Simulation summary

According to HSE06, Na3VO4 in I-42m has a computed E_g (direct) of 5.763 eV.